Simulation summary

| compound | space group | theory | result |
|---|---|---|---|
| monoclinic lead selenite | #14 | r²SCAN | b-axis hole effective mass 3.2 mₑ; effective mass of holes normal to the (100) plane 4.6 mₑ; hole effective mass along the c axis 5.9 mₑ |
| tetragonal Sr5B4TeO14 | #128 | r²SCAN | basal-plane hole effective mass 8.5 mₑ; hole effective mass along the c axis 1.4 mₑ |
| orthorhombic NiLa4O8 | #65 | r2SCAN+U | hole effective mass along a 3.1 mₑ; hole effective mass along the c axis 6.7 mₑ; b-axis hole effective mass 7.5 mₑ |
| trigonal SnYCsBr6 | #149 | r2SCAN+rVV10 | basal-plane hole effective mass 4.6 mₑ; hole effective mass along the c axis 12 mₑ |
| AgBi3Se5 | C2/m | r2SCAN+rVV10 | b-axis hole effective mass 0.37 mₑ; m* of holes at 21° from the normal to (100) 0.46 mₑ; hole effective mass along a direction 15° from [10−1] 1.1 mₑ |
| MgZn2MnS4 | I-42m | r²SCAN | basal-plane hole effective mass 2.5 mₑ; hole effective mass along the c axis 0.99 mₑ |
| tetragonal VSnSbO6 | #102 | r2SCAN+U | basal-plane hole effective mass 7.2 mₑ |
| orthorhombic SnGe2TeSe2 | #36 | r2SCAN+rVV10 | hole effective mass along the c axis 0.087 mₑ; b-axis hole effective mass 0.11 mₑ; hole effective mass along a 2.3 mₑ |
| orthorhombic CoRaO2Br | #63 | r2SCAN+U | hole effective mass along the c axis 2.6 mₑ; hole effective mass along a 21 mₑ |
| monoclinic OsCaBr6 | #12 | r2SCAN+rVV10 | m* of holes at 5° from the c-axis 1.3 mₑ; b-axis hole effective mass 6.4 mₑ; m* of holes at 5° from the normal to (100) 8.9 mₑ |
| trigonal ordered Ba0.5Sr0.5Ga2O4 | #162 | r²SCAN | basal-plane hole effective mass 4.1 mₑ |
| orthorhombic Ba5As2O2 | #46 | r2SCAN+rVV10 | hole effective mass along a 0.72 mₑ; hole effective mass along the c axis 1.6 mₑ; b-axis hole effective mass 2.5 mₑ |
| tetragonal vanadium tetrafluoride | #139 | r2SCAN+U+rVV10 | basal-plane hole effective mass 3.6 mₑ |
| rhombohedral InNaCl3 | #146 | r2SCAN+rVV10 | basal-plane hole effective mass 5.8 mₑ; hole effective mass along the c axis 2.4 mₑ |
| monoclinic tin(IV) sulfite | #14 | r²SCAN | hole effective mass mh* at 12° from [100] 2.1 mₑ; b-axis hole effective mass 2.5 mₑ; hole eff. mass (12° from ab-plane normal) 3.5 mₑ |
| orthorhombic K4OBrCl | #63 | r2SCAN+rVV10 | hole effective mass along a 1.2 mₑ; hole effective mass along the c axis 1.2 mₑ |
| triclinic AuAsS4 | #2 | r2SCAN+rVV10 | hole effective mass along a direction 20° from [101] 1.2 mₑ; hole effective mass along a direction 20° from [10−1] 1.3 mₑ; effective mass of holes at 20° to the b-axis 2.6 mₑ |
| monoclinic Hg2Ag2Te3O12 | #14 | r²SCAN | b-axis hole effective mass 2.8 mₑ; m* of holes at 6° from the c-axis 11 mₑ; m* of holes at 6° from the normal to (100) 29 mₑ |
| CaMn2O4 | P21/m | r2SCAN+U | hole effective mass mh* at 12° from [100] 2.0 mₑ; hole eff. mass (12° from ab-plane normal) 8.5 mₑ |
| NbS2Cl2 | C2/m | r2SCAN+rVV10 | hole eff. mass (31° from ab-plane normal) 1.0 mₑ; b-axis hole effective mass 5.6 mₑ; hole effective mass mh* at 31° from [100] 11 mₑ |
| monoclinic Np2YRb3Se6 | #12 | r2SCAN+rVV10 | hole effective mass mh* at 11° from [100] 0.62 mₑ; hole eff. mass (11° from ab-plane normal) 3.5 mₑ; b-axis hole effective mass 4.2 mₑ |
| monoclinic ThCeSr2As4 | #10 | r2SCAN+rVV10 | b-axis hole effective mass 0.71 mₑ; m* of holes at 9° from the normal to (100) 0.82 mₑ; m* of holes at 9° from the c-axis 1.2 mₑ |
| tetragonal CdBeSi2P4 | #82 | r²SCAN | basal-plane hole effective mass 0.46 mₑ; hole effective mass along the c axis 0.49 mₑ |
| SrRh2F11 | I4/mcm | r²SCAN | basal-plane hole effective mass 6.0 mₑ |
| monoclinic CaN | #12 | r²SCAN | hole effective mass mh* at 32° from [100] 1.4 mₑ; hole eff. mass (32° from ab-plane normal) 1.6 mₑ; b-axis hole effective mass 2.6 mₑ |
| monoclinic ordered ThTa0.5Nb0.5N3 | #14 | r²SCAN | b-axis hole effective mass 0.30 mₑ; hole eff. mass (2° from ab-plane normal) 0.55 mₑ; hole effective mass mh* at 2° from [100] 0.67 mₑ |
| trigonal NaKTeBr6 | #149 | r2SCAN+rVV10 | basal-plane hole effective mass 9.3 mₑ; hole effective mass along the c axis 2.8 mₑ |
| tetragonal CdPrAsO | #129 | r²SCAN | basal-plane hole effective mass 0.34 mₑ; hole effective mass along the c axis 1.8 mₑ |
| CaAl2O(BO3)2 | R32 | r²SCAN | basal-plane hole effective mass 18 mₑ; hole effective mass along the c axis 3.5 mₑ |
| Li2SiAs2 | Ibam | r²SCAN | hole effective mass along a 0.74 mₑ; hole effective mass along the c axis 0.97 mₑ; b-axis hole effective mass 1.3 mₑ |
| monoclinic C11H7Cl2NS | #4 | r2SCAN+rVV10 | b-axis hole effective mass 2.8 mₑ; m* of holes at 6° from the normal to (100) 21 mₑ |
| Rb3KSb2O5 | Cm | r²SCAN | m* of holes at 11° from the c-axis 3.8 mₑ; m* of holes at 11° from the normal to (100) 10 mₑ; b-axis hole effective mass 11 mₑ |